Compound; Symmetry; Case; Method; Total spin magnetic moment of the cell [μ_B]
LaNiO6At; P312, no. 149; neutral point defect H_i, 27-atom supercell; AM05+U; 0.989